r2SCAN gives La2ScIr4Ga3 in P-4m2 a states at the Fermi level of 0.55 per eV per atom.
r2SCAN predicts that Au5Sb in P4/mmm has a nearest neighbours (Au–Au) of 2.80 Å and a nearest neighbours (Au–Sb) of 2.91 Å.